Task: estimate the PBE0@PBE result for sodium gold fluoride (NaAuF$_{4}$) (space group I4/mcm, No. 140) (+1% biaxial strain in the (110) plane).
Answer: calculated band gap 4.9 eV